First-principles data

crystal; space group; functional; calculated energy gap [eV]
monoclinic O12P4V; C2/c; HSE06; 2.90
orthorhombic GaLaRh2; Pmmn; r²SCAN; 0.00
Bi2PdNpO8; C2/m; r²SCAN; 0.00
rhombohedral H9Mn2Rb3; R-3c; HSE06; 2.53
hexagonal Rh9Sb3Si2Y3; P-62m; r²SCAN; 0.00
monoclinic GeNb2O6; Cc; GW (G0W0 from r2SCAN); 3.26
orthorhombic Rh5Ta; Cmmm; HSE06; 0.00
trigonal Pt2Se3Sn; P-3m1; HSE06; 0.00